the gas-phase protolysis Ru(OH)F4 + H2O → Ru(OH)2F3 + HF by transition-state theory with Eckart tunneling on r2SCAN-D4//ωB97X-D3(BJ) (remark: the same calculation in ωB97M-V missed its lab check on rates; needs a change of spin, so may be far slower; overstated, as the saddle lies below the reactants) => log₁₀ k∞(100 °C) on the quartet PES (k∞ in cm³ molecule⁻¹ s⁻¹) -10.7, log₁₀ k∞(200 °C) on the quartet PES (k∞ in cm³ molecule⁻¹ s⁻¹) -10.6, log₁₀ k∞(300 °C) on the quartet PES (k∞ in cm³ molecule⁻¹ s⁻¹) -10.6, log₁₀ k∞(400 °C) on the quartet PES (k∞ in cm³ molecule⁻¹ s⁻¹) -10.6
the gas-phase oxidative addition Ru(CH2CHCH2)2 + Si2H6 → Ru(CH2CHCH2)2(SiH3)2 by transition-state theory with Eckart tunneling on ωB97M-V//ωB97X-D3(BJ) (remark: this method missed its lab check on rates; in ωB97M-V at 300 °C it's limited by collisions, so only an upper bound; overstated, as the saddle lies below the reactants; may be far slower at low pressure) => log10(k∞/cm³ molecule⁻¹ s⁻¹) at 100 °C -9.5, log10(k∞/cm³ molecule⁻¹ s⁻¹) at 200 °C -9.4, log10(k∞/cm³ molecule⁻¹ s⁻¹) at 300 °C -9.4, log10(k∞/cm³ molecule⁻¹ s⁻¹) at 400 °C -9.4
the gas-phase ligand exchange Mo((CH3)3CN)2(N(CH3)2)2 + SiH2Cl2 → Mo((CH3)3CN)2(N(CH3)2)Cl + SiH2ClN(CH3)2 by transition-state theory with Eckart tunneling on PW6B95-D3(BJ)//ωB97X-D3(BJ) (remark: not checked against measurements; overstated, as the saddle lies below the reactants) => log10(k∞/cm³ molecule⁻¹ s⁻¹) at 100 °C -16.8, log10(k∞/cm³ molecule⁻¹ s⁻¹) at 200 °C -17.0, log10(k∞/cm³ molecule⁻¹ s⁻¹) at 300 °C -17.0, log10(k∞/cm³ molecule⁻¹ s⁻¹) at 400 °C -17.0
gas-phase Rh(Me-amd)(CO)2 + CH3 -> Rh(CH3NC(CH2)NCH3)(CO)2 + CH4, Me-amd: N,N'-dimethylacetamidinate by transition-state theory with Eckart tunneling on ωB97M-V//ωB97X-D3(BJ) (remark: not checked against measurements) => log10(k∞/cm³ molecule⁻¹ s⁻¹) at 100 °C -18.9, log10(k∞/cm³ molecule⁻¹ s⁻¹) at 200 °C -17.9, log10(k∞/cm³ molecule⁻¹ s⁻¹) at 300 °C -17.2, log10(k∞/cm³ molecule⁻¹ s⁻¹) at 400 °C -16.7
abstraction reaction Ti(CH3)Cl3 + SiCl3 → Ti(CH3)Cl2 + SiCl4 in the gas phase by transition-state theory with Eckart tunneling on PBE0-D3(BJ)//ωB97X-D3(BJ) (remark: not checked against measurements) => log10(k∞/cm³ molecule⁻¹ s⁻¹) at 100 °C -15.6, log10(k∞/cm³ molecule⁻¹ s⁻¹) at 200 °C -15.6, log10(k∞/cm³ molecule⁻¹ s⁻¹) at 300 °C -15.6, log10(k∞/cm³ molecule⁻¹ s⁻¹) at 400 °C -15.6
ligand-exchange pathway from BH2Br + SiH4 to BH3 + SiH3Br in the gas phase by transition-state theory with Eckart tunneling on PBE0-D3(BJ)//ωB97X-D3(BJ) (remark: not checked against measurements) => log10(k∞/cm³ molecule⁻¹ s⁻¹) at 100 °C -17.8, log10(k∞/cm³ molecule⁻¹ s⁻¹) at 200 °C -16.7, log10(k∞/cm³ molecule⁻¹ s⁻¹) at 300 °C -16.0, log10(k∞/cm³ molecule⁻¹ s⁻¹) at 400 °C -15.4
gas-phase conversion of Hf(CH3O)4 to Hf(CH3O)3I via protonolysis by HI with release of CH3OH by transition-state theory with Eckart tunneling on ωB97M-V//ωB97X-D3(BJ) (remark: this method missed its lab check on rates; overstated, as the saddle lies below the reactants) => log10(k∞/cm³ molecule⁻¹ s⁻¹) at 100 °C -12.3, log10(k∞/cm³ molecule⁻¹ s⁻¹) at 200 °C -12.5, log10(k∞/cm³ molecule⁻¹ s⁻¹) at 300 °C -12.6, log10(k∞/cm³ molecule⁻¹ s⁻¹) at 400 °C -12.6
gas-phase abstraction Sc(Me-amd)Cp2 + H → Sc(CH3NC(CH3)NCH2)Cp2 + H2, Me-amd: N,N'-dimethylacetamidinate by transition-state theory with Eckart tunneling on r2SCAN-D4//ωB97X-D3(BJ) (remark: not checked against measurements) => log10(k∞/cm³ molecule⁻¹ s⁻¹) at 100 °C -9.0, log10(k∞/cm³ molecule⁻¹ s⁻¹) at 200 °C -9.3, log10(k∞/cm³ molecule⁻¹ s⁻¹) at 300 °C -9.5, log10(k∞/cm³ molecule⁻¹ s⁻¹) at 400 °C -9.7
gas-phase abstraction Sc(MeCp)3 + CH3 → Sc(cyclo[C(CH2)CHCHCHCH])(MeCp)2 + CH4 by transition-state theory with Eckart tunneling on r2SCAN-D4//ωB97X-D3(BJ) (remark: not checked against measurements) => log10(k∞/cm³ molecule⁻¹ s⁻¹) at 100 °C -15.8, log10(k∞/cm³ molecule⁻¹ s⁻¹) at 200 °C -15.3, log10(k∞/cm³ molecule⁻¹ s⁻¹) at 300 °C -15.0, log10(k∞/cm³ molecule⁻¹ s⁻¹) at 400 °C -14.7
the gas-phase protolysis WF3I3 + HI → WF2I4 + HF by transition-state theory with Eckart tunneling on r2SCAN-D4//ωB97X-D3(BJ) (remark: the same calculation in ωB97M-V missed its lab check on rates) => log10(k∞/cm³ molecule⁻¹ s⁻¹) at 100 °C -24.9, log10(k∞/cm³ molecule⁻¹ s⁻¹) at 200 °C -22.7, log10(k∞/cm³ molecule⁻¹ s⁻¹) at 300 °C -21.2, log10(k∞/cm³ molecule⁻¹ s⁻¹) at 400 °C -20.2
the gas-phase protolysis WF5I + HI → WF4I2 + HF by transition-state theory with Eckart tunneling on PBE0-D3(BJ)//ωB97X-D3(BJ) (remark: the same calculation in ωB97M-V missed its lab check on rates; part of the path wasn't followed, so the barrier may be higher) => log10(k∞/cm³ molecule⁻¹ s⁻¹) at 100 °C -27.4, log10(k∞/cm³ molecule⁻¹ s⁻¹) at 200 °C -24.5, log10(k∞/cm³ molecule⁻¹ s⁻¹) at 300 °C -22.6, log10(k∞/cm³ molecule⁻¹ s⁻¹) at 400 °C -21.2
Ir(EtCp)(CO)2 + CH3 → Ir(cyclo[C(CHCH3)CHCHCHCH])(CO)2 + CH4 (gas-phase abstraction) by transition-state theory with Eckart tunneling on r2SCAN-D4//ωB97X-D3(BJ) (remark: not checked against measurements) => log10(k∞/cm³ molecule⁻¹ s⁻¹) at 100 °C -15.7, log10(k∞/cm³ molecule⁻¹ s⁻¹) at 200 °C -15.2, log10(k∞/cm³ molecule⁻¹ s⁻¹) at 300 °C -14.9, log10(k∞/cm³ molecule⁻¹ s⁻¹) at 400 °C -14.6
homogeneous gas-phase ligand metathesis IrCl(CO)3 + SiH3N(CH3)2 → Ir(N(CH3)2)(CO)3 + SiH3Cl by transition-state theory with Eckart tunneling on r2SCAN-D4//ωB97X-D3(BJ) (remark: not checked against measurements) => log10(k∞/cm³ molecule⁻¹ s⁻¹) at 100 °C -20.1, log10(k∞/cm³ molecule⁻¹ s⁻¹) at 200 °C -19.3, log10(k∞/cm³ molecule⁻¹ s⁻¹) at 300 °C -18.7, log10(k∞/cm³ molecule⁻¹ s⁻¹) at 400 °C -18.3
gas-phase protolysis Nb((CH3)3CN)(N(CH3)2)3 + (CH3)2NNH2 → Nb(CH3N(CH3)NH)((CH3)3CN)(N(CH3)2)2 + HN(CH3)2 by transition-state theory with Eckart tunneling on ωB97M-V//ωB97X-D3(BJ) (remark: this method missed its lab check on rates) => log10(k∞/cm³ molecule⁻¹ s⁻¹) at 100 °C -19.2, log10(k∞/cm³ molecule⁻¹ s⁻¹) at 200 °C -18.7, log10(k∞/cm³ molecule⁻¹ s⁻¹) at 300 °C -18.3, log10(k∞/cm³ molecule⁻¹ s⁻¹) at 400 °C -18.0
ligand-exchange pathway from GaF3 + SiCl4 to GaClF2 + SiCl3F in the gas phase by transition-state theory with Eckart tunneling on CCSD(T)//ωB97X-D3(BJ) (remark: not checked against measurements; overstated, as the saddle lies below the reactants; its basis overbinds saddles with such heavy atoms, so the barrier is probably too low) => log10(k∞/cm³ molecule⁻¹ s⁻¹) at 100 °C -13.7, log10(k∞/cm³ molecule⁻¹ s⁻¹) at 200 °C -13.8, log10(k∞/cm³ molecule⁻¹ s⁻¹) at 300 °C -13.9, log10(k∞/cm³ molecule⁻¹ s⁻¹) at 400 °C -13.9
the gas-phase oxidative addition RhCp(CO) + H2S → RhHCp(SH)(CO) by transition-state theory with Eckart tunneling on PBE0-D3(BJ)//ωB97X-D3(BJ) (remark: the same calculation in ωB97M-V missed its lab check on rates; in ωB97M-V at 300 °C it's limited by collisions, so only an upper bound; overstated, as the saddle lies below the reactants; may be far slower at low pressure) => log10(k∞/cm³ molecule⁻¹ s⁻¹) at 100 °C -9.4, log10(k∞/cm³ molecule⁻¹ s⁻¹) at 200 °C -9.3, log10(k∞/cm³ molecule⁻¹ s⁻¹) at 300 °C -9.3, log10(k∞/cm³ molecule⁻¹ s⁻¹) at 400 °C -9.3
gas-phase ligand exchange Rh(C2H4)2(acac) + GeH4 → RhH(C2H4)2 + GeH3OC(CH3)(CHC(CH3)(O)), acac: acetylacetonate by transition-state theory with Eckart tunneling on PW6B95-D3(BJ)//ωB97X-D3(BJ) (remark: not checked against measurements; a far lower saddle may exist) => log10(k∞/cm³ molecule⁻¹ s⁻¹) at 100 °C -32.4, log10(k∞/cm³ molecule⁻¹ s⁻¹) at 200 °C -28.3, log10(k∞/cm³ molecule⁻¹ s⁻¹) at 300 °C -25.7, log10(k∞/cm³ molecule⁻¹ s⁻¹) at 400 °C -23.8
ligand-exchange pathway from BH2CH3 + SiH4 to BH3 + SiH3CH3 in the gas phase by transition-state theory with Eckart tunneling on PW6B95-D3(BJ)//ωB97X-D3(BJ) (remark: not checked against measurements) => log10(k∞/cm³ molecule⁻¹ s⁻¹) at 100 °C -23.1, log10(k∞/cm³ molecule⁻¹ s⁻¹) at 200 °C -21.2, log10(k∞/cm³ molecule⁻¹ s⁻¹) at 300 °C -19.9, log10(k∞/cm³ molecule⁻¹ s⁻¹) at 400 °C -18.9
gas-phase conversion of Ga(C2H5)3 to Ga(C2H5)2(CH3S) via protonolysis by CH3SH with release of C2H6 by transition-state theory with Eckart tunneling on PW6B95-D3(BJ)//ωB97X-D3(BJ) (remark: the same calculation in ωB97M-V missed its lab check on rates) => log10(k∞/cm³ molecule⁻¹ s⁻¹) at 100 °C -19.4, log10(k∞/cm³ molecule⁻¹ s⁻¹) at 200 °C -18.5, log10(k∞/cm³ molecule⁻¹ s⁻¹) at 300 °C -17.8, log10(k∞/cm³ molecule⁻¹ s⁻¹) at 400 °C -17.3
gas-phase conversion of TaH2(CH3)Cl2 to TaH3Cl2 via protonolysis by H2 with release of CH4 by transition-state theory with Eckart tunneling on ωB97M-V//ωB97X-D3(BJ) (remark: this method missed its lab check on rates) => log10(k∞/cm³ molecule⁻¹ s⁻¹) at 100 °C -22.1, log10(k∞/cm³ molecule⁻¹ s⁻¹) at 200 °C -20.0, log10(k∞/cm³ molecule⁻¹ s⁻¹) at 300 °C -18.7, log10(k∞/cm³ molecule⁻¹ s⁻¹) at 400 °C -17.7
gas-phase conversion of Ta(CH3)Cl2F2 to TaCl2F3 via protonolysis by HF with release of CH4 by transition-state theory with Eckart tunneling on r2SCAN-D4//ωB97X-D3(BJ) (remark: the same calculation in ωB97M-V missed its lab check on rates) => log10(k∞/cm³ molecule⁻¹ s⁻¹) at 100 °C -13.7, log10(k∞/cm³ molecule⁻¹ s⁻¹) at 200 °C -13.7, log10(k∞/cm³ molecule⁻¹ s⁻¹) at 300 °C -13.7, log10(k∞/cm³ molecule⁻¹ s⁻¹) at 400 °C -13.6
the gas-phase abstraction Ir(Me-amd)(CO)2 + NH2 → Ir(CH3NC(CH2)NCH3)(CO)2 + NH3, Me-amd: N,N'-dimethylacetamidinate by transition-state theory with Eckart tunneling on PBE0-D3(BJ)//ωB97X-D3(BJ) (remark: not checked against measurements) => log10(k∞/cm³ molecule⁻¹ s⁻¹) at 100 °C -14.8, log10(k∞/cm³ molecule⁻¹ s⁻¹) at 200 °C -14.6, log10(k∞/cm³ molecule⁻¹ s⁻¹) at 300 °C -14.3, log10(k∞/cm³ molecule⁻¹ s⁻¹) at 400 °C -14.1
ligand-exchange pathway from WHBr4 + SiH4 to WH2Br3 + SiH3Br in the gas phase by transition-state theory with Eckart tunneling on PBE0-D3(BJ)//ωB97X-D3(BJ) (ωB97X-V for some structures) (remark: not checked against measurements; strong spin-orbit coupling is left out) => log10(k∞/cm³ molecule⁻¹ s⁻¹) at 100 °C -19.5, log10(k∞/cm³ molecule⁻¹ s⁻¹) at 200 °C -18.2, log10(k∞/cm³ molecule⁻¹ s⁻¹) at 300 °C -17.3, log10(k∞/cm³ molecule⁻¹ s⁻¹) at 400 °C -16.7
gas-phase oxidative addition of CH3OH to IrCl(CO)2 to form IrH(CH3O)Cl(CO)2 by transition-state theory with Eckart tunneling on PW6B95-D3(BJ)//ωB97X-D3(BJ) (remark: the same calculation in ωB97M-V missed its lab check on rates; may be far slower at low pressure; the pair may be trapped as a complex) => log10(k∞/cm³ molecule⁻¹ s⁻¹) at 100 °C -20.4, log10(k∞/cm³ molecule⁻¹ s⁻¹) at 200 °C -19.2, log10(k∞/cm³ molecule⁻¹ s⁻¹) at 300 °C -18.4, log10(k∞/cm³ molecule⁻¹ s⁻¹) at 400 °C -17.8
abstraction reaction Ru(cymene)(chd) + CH3 -> Ru(cyclo[C(CH(CH2)(CH3))CHCHC(CH3)CHCH])(chd) + CH4 (gas phase), chd: 1,3-cyclohexadiene, cymene: p-cymene by transition-state theory with Eckart tunneling on r2SCAN-D4//ωB97X-D3(BJ) (remark: not checked against measurements) => log10(k∞/cm³ molecule⁻¹ s⁻¹) at 100 °C -17.7, log10(k∞/cm³ molecule⁻¹ s⁻¹) at 200 °C -16.9, log10(k∞/cm³ molecule⁻¹ s⁻¹) at 300 °C -16.3, log10(k∞/cm³ molecule⁻¹ s⁻¹) at 400 °C -15.9
the gas-phase abstraction Rh(MeCp)(chd) + NH2 → Rh(cyclo[CH2CHCHCHCHCH])(MeCp) + NH3, chd: 1,3-cyclohexadiene by transition-state theory with Eckart tunneling on PBE0-D3(BJ)//ωB97X-D3(BJ) (remark: not checked against measurements; overstated, as the saddle lies below the reactants) => log10(k∞/cm³ molecule⁻¹ s⁻¹) at 100 °C -12.9, log10(k∞/cm³ molecule⁻¹ s⁻¹) at 200 °C -13.0, log10(k∞/cm³ molecule⁻¹ s⁻¹) at 300 °C -13.0, log10(k∞/cm³ molecule⁻¹ s⁻¹) at 400 °C -12.9
the gas-phase protolysis SiHCl3 + CH3C(O)OH → SiCl3OC(CH3)(O) + H2 by transition-state theory with Eckart tunneling on PBE0-D3(BJ)//ωB97X-D3(BJ) (remark: the same calculation in ωB97M-V missed its lab check on rates) => log10(k∞/cm³ molecule⁻¹ s⁻¹) at 100 °C -24.7, log10(k∞/cm³ molecule⁻¹ s⁻¹) at 200 °C -22.7, log10(k∞/cm³ molecule⁻¹ s⁻¹) at 300 °C -21.4, log10(k∞/cm³ molecule⁻¹ s⁻¹) at 400 °C -20.4
gas-phase protolysis Ru(dmpd)2 + CH3OH → Ru(CH3O)(dmpd) + Hdmpd, Hdmpd: 2,4-dimethyl-1,3-pentadiene, dmpd: 2,4-dimethylpentadienyl by transition-state theory with Eckart tunneling on PBE0-D3(BJ)//ωB97X-D3(BJ) (remark: the same calculation in ωB97M-V missed its lab check on rates) => log10(k∞/cm³ molecule⁻¹ s⁻¹) at 100 °C -24.9, log10(k∞/cm³ molecule⁻¹ s⁻¹) at 200 °C -21.7, log10(k∞/cm³ molecule⁻¹ s⁻¹) at 300 °C -20.4, log10(k∞/cm³ molecule⁻¹ s⁻¹) at 400 °C -19.5
gas-phase ligand exchange Ir(EtCp)(CO)2 + Al(CH3)3 → Ir(CH3)(CO)2 + Al(EtCp)(CH3)2 by transition-state theory with Eckart tunneling on ωB97M-V//ωB97X-D3(BJ) (remark: not checked against measurements) => log10(k∞/cm³ molecule⁻¹ s⁻¹) at 100 °C -32.8, log10(k∞/cm³ molecule⁻¹ s⁻¹) at 200 °C -28.6, log10(k∞/cm³ molecule⁻¹ s⁻¹) at 300 °C -26.3, log10(k∞/cm³ molecule⁻¹ s⁻¹) at 400 °C -24.7
the gas-phase abstraction Ru(CH2CHCHCH2)(PhEt) + O → Ru(cyclo[C(CHCH3)CHCHCHCHCH])(CH2CHCHCH2) + OH, PhEt: ethylbenzene by transition-state theory with Eckart tunneling on r2SCAN-D4//ωB97X-D3(BJ) (ωB97X-V for some structures) (remark: not checked against measurements; in ωB97M-V at 300 °C it's limited by collisions, so only an upper bound; overstated, as the saddle lies below the reactants; the pair may be trapped as a complex) => log10(k∞/cm³ molecule⁻¹ s⁻¹) at 100 °C -9.2, log10(k∞/cm³ molecule⁻¹ s⁻¹) at 200 °C -9.2, log10(k∞/cm³ molecule⁻¹ s⁻¹) at 300 °C -9.2, log10(k∞/cm³ molecule⁻¹ s⁻¹) at 400 °C -9.1
gas-phase oxidative addition of H2O to Pt(CH3)2(CO) to form PtH(CH3)2(OH)(CO) by transition-state theory with Eckart tunneling on ωB97M-V//ωB97X-D3(BJ) (remark: this method missed its lab check on rates; may be far slower at low pressure) => log10(k∞/cm³ molecule⁻¹ s⁻¹) at 100 °C -29.0, log10(k∞/cm³ molecule⁻¹ s⁻¹) at 200 °C -25.8, log10(k∞/cm³ molecule⁻¹ s⁻¹) at 300 °C -23.6, log10(k∞/cm³ molecule⁻¹ s⁻¹) at 400 °C -22.0
the gas-phase protolysis NbF5 + CH3CH2OH → Nb(CH3CH2O)F4 + HF by transition-state theory with Eckart tunneling on PBE0-D3(BJ)//ωB97X-D3(BJ) (remark: the same calculation in ωB97M-V missed its lab check on rates; overstated, as the saddle lies below the reactants) => log10(k∞/cm³ molecule⁻¹ s⁻¹) at 100 °C -14.1, log10(k∞/cm³ molecule⁻¹ s⁻¹) at 200 °C -14.2, log10(k∞/cm³ molecule⁻¹ s⁻¹) at 300 °C -14.2, log10(k∞/cm³ molecule⁻¹ s⁻¹) at 400 °C -14.3